Task: estimate the TM result for barium-site tantalum (TaBa) in Ba2Nb5O9 [P4/mmm] (sublattice concentration 1/4).
Answer: average DOS within approximately ±0.4 eV of the Fermi level 0.215 states/eV per atom

Task: estimate the HSE03 result for a neutral Ta vacancy in LaTa2N4 [Cmcm] (42-atom cell).
Answer: average DOS within approximately ±0.4 eV of the Fermi level 0.038 states/eV per atom

Q: What does vdW-DF-cx give for Co3Ni5Cu2 [P3m1]?
A: The average DOS within approximately ±0.4 eV of the Fermi level is 1.133 states/eV per atom, the spin polarisation near the Fermi level is -66.33 % and the largest local magnetic moment (spin contribution) is 1.697 Bohr magnetons.

Q: What does DFT-PBEsol give for a neutral tantalum monovacancy (VTa) (next to 12 Co, 3 Ta and 1 W) in Ta2NbWCo8 [P3m1] (calculated in a cell of 36 atoms)?
A: The average DOS within approximately ±0.4 eV of the Fermi level is 1.399 states/eV per atom, the spin polarisation near the Fermi level is -7.38 %, the total magnetic moment per cell is 10.02 Bohr magnetons and the largest local magnetic moment (spin contribution) is 0.645 Bohr magnetons.

Task: estimate the HSE03 result for tantalum-site niobium (NbTa) (site 2 of 4) in Ta4WC2N3 [P3m1] (sublattice concentration 1/16).
Answer: average DOS within approximately ±0.4 eV of the Fermi level 0.241 states/eV per atom

Task: estimate the optB88-vdW result for gamma-TiAl [P4/mmm].
Answer: average DOS within approximately ±0.4 eV of the Fermi level 0.895 states/eV per atom

Q: What does DFT-PBEsol give for Sc4ZnSeS2 [P2/m]?
A: The average DOS within approximately ±0.4 eV of the Fermi level is 0.528 states/eV per atom.

Task: estimate the DFT (r2SCAN) result for CoRu2PtNi3 [Imm2].
Answer: average DOS within approximately ±0.4 eV of the Fermi level 1.195 states/eV per atom, spin polarisation near the Fermi level -15.72 %, largest local magnetic moment (spin contribution) 1.999 Bohr magnetons and ΔH_mix relative to CoPt3Ni3 (Imm2) and CoRu3Ni3 (Imm2) 42.34 meV/atom

Q: What does DFT (r2SCAN) give for neutral titanium on the aluminum site (TiAl) (next to 9 Al and 3 Ti) in TiAgAl3 [R3m] (calculated in a cell of 35 atoms)?
A: The average DOS within approximately ±0.4 eV of the Fermi level is 0.534 states/eV per atom.

Task: estimate the HISS result for chromium-site yttrium (YCr) in A15 Cr3Si (sublattice concentration 1/24).
Answer: average DOS within approximately ±0.4 eV of the Fermi level 0.416 states/eV per atom

Task: estimate the DFT (LDA) result for tungsten-site antimony (Sb_{W}) (site 2 of 3) in V2W3N5 [Cm] (sublattice concentration 1/9).
Answer: average DOS within approximately ±0.4 eV of the Fermi level 0.277 states/eV per atom

Task: estimate the optB88-vdW result for HfRuRhIn [F-43m].
Answer: average DOS within approximately ±0.4 eV of the Fermi level 0.203 states/eV per atom

Task: estimate the MVS result for palladium-site nickel (NiPd) in Rh2PdAl3 [P4/mmm] (sublattice concentration 1/4).
Answer: average DOS within approximately ±0.4 eV of the Fermi level 0.361 states/eV per atom

Task: estimate the HISS result for BaLaTi2O5 [P4/mmm].
Answer: average DOS within approximately ±0.4 eV of the Fermi level 0.256 states/eV per atom

Q: What does DFT (r2SCAN) give for a neutral scandium monovacancy (VSc) (12-fold site) in Sc4CSe3 [Cmmm] (calculated in a cell of 32 atoms)?
A: The average DOS within approximately ±0.4 eV of the Fermi level is 0.323 states/eV per atom.

Task: estimate the BLYP result for RePtFe2 [C2/m] (remark: not the ground state).
Answer: average DOS within approximately ±0.4 eV of the Fermi level 1.150 states/eV per atom, spin polarisation near the Fermi level 4.25 % and largest local magnetic moment (spin contribution) 0.942 Bohr magnetons

Q: What does DFT (r2SCAN) give for aluminum-site germanium (GeAl) in Hf6PtAl2 [P-62m] (sublattice concentration 1/6)?
A: The average DOS within approximately ±0.4 eV of the Fermi level is 0.727 states/eV per atom.

Q: What does MS2 give for L12 TiAl3 [Pm-3m]?
A: The average DOS within approximately ±0.4 eV of the Fermi level is 0.538 states/eV per atom.

Q: What does hybrid DFT (HSE06) give for Sn substituting for Al (next to 6 Al, 4 Co and 4 Ni) in RuCoNiAl3 [P4mm] (1 in 12)?
A: The average DOS within approximately ±0.4 eV of the Fermi level is 0.268 states/eV per atom, the spin polarisation near the Fermi level is 3.22 %, the total magnetic moment per cell is 3.663 Bohr magnetons and the largest local magnetic moment (spin contribution) is 1.275 Bohr magnetons.

Q: What does AM05 give for gold-site palladium (PdAu) in Hf4Pt3Au [Pm] (sublattice concentration 1/4)?
A: The average DOS within approximately ±0.4 eV of the Fermi level is 0.670 states/eV per atom.

Q: What does optB88-vdW give for iridium-site platinum (PtIr) in Ca2La2Ir [P2/m] (sublattice concentration 1/6)?
A: The average DOS within approximately ±0.4 eV of the Fermi level is 0.958 states/eV per atom.

Task: estimate the HSE03 result for a neutral indium monovacancy (VIn) (site 1 of 3) in In5Sn2 [C2/m] (calculated in a cell of 28 atoms).
Answer: average DOS within approximately ±0.4 eV of the Fermi level 0.436 states/eV per atom

Task: estimate the optB88-vdW result for Pd6CuIn5 [C2/m].
Answer: average DOS within approximately ±0.4 eV of the Fermi level 0.373 states/eV per atom

Task: estimate the DFT (r2SCAN) result for a neutral tellurium monovacancy (VTe) (site 4 of 6) in In6GaTe6Se [Cm] (calculated in a cell of 42 atoms).
Answer: average DOS within approximately ±0.4 eV of the Fermi level 0.341 states/eV per atom

Task: estimate the TM result for vanadium-site titanium (Ti_{V}) in V4W5 [I4/mmm] (25% Ti-doped).
Answer: average DOS within approximately ±0.4 eV of the Fermi level 0.916 states/eV per atom

Task: estimate the TM result for a neutral interstitial hydrogen atom (H_{i}) in Sc5Ir3 [P-1] (calculated in a cell of 32 atoms).
Answer: average DOS within approximately ±0.4 eV of the Fermi level 0.699 states/eV per atom

Q: What does DFT (r2SCAN) give for neutral silicon on the carbon site (SiC) (site 2 of 3) in Si5C3 [P3m1] (calculated in a cell of 32 atoms)?
A: The average DOS within approximately ±0.4 eV of the Fermi level is 0.129 states/eV per atom.

Q: What does DFT-PBEsol give for nitrogen-site fluorine (FN) in TiZrCN [R3m] (sublattice concentration 1/7)?
A: The average DOS within approximately ±0.4 eV of the Fermi level is 0.301 states/eV per atom.

Task: estimate the DFT-PBEsol result for neutral arsenic on the copper site (AsCu) in Hf2CuAs4 [P-4m2] (calculated in a cell of 28 atoms).
Answer: average DOS within approximately ±0.4 eV of the Fermi level 0.351 states/eV per atom

Task: estimate the DFT-PBEsol result for carbon-site boron (B_{C}) (site 8 of 8) in HfNbV2C4 [R3m] (4.17% B-doped).
Answer: average DOS within approximately ±0.4 eV of the Fermi level 0.409 states/eV per atom

Task: estimate the rVV10 result for tellurium-site sulfur (STe) (site 4 of 4) in Sn4AsTe7 [P-3m1] (sublattice concentration 1/21).
Answer: average DOS within approximately ±0.4 eV of the Fermi level 0.493 states/eV per atom

Q: What does DFT (LDA) give for Ga substituting for Al (next to 8 Ni) in Ni3CuAl4 [Pmmm] (1 in 16)?
A: The average DOS within approximately ±0.4 eV of the Fermi level is 0.333 states/eV per atom.